Q: What does r²SCAN+rVV10 give for the etch step *Ga + *NH + HF(g) + NH3(g) → *Ga-F + *NH-H + NH3(g) (HF splitting its H-F bond over Ga and NH, with NH3 as the proton's relay) on GaN(10-10) surface with one terminal Ga-F bond per top-layer Ga and one terminal N-H bond per top-layer N (A_cell = 0.99 nm²) (remark: the saddle covers only a later part of the step)?
A: The Ga-F distance at the transition state (a bond that the reaction forms) is 1.90 Å, the N-H bond length at the saddle point, shorter of two new bonds is 1.02 Å, the N···H distance in the TS, longer of the two bonds that form is 1.13 Å, the scissile F–H bond length in the transition structure is 2.39 Å and the scissile N–H bond length in the transition structure is 1.60 Å.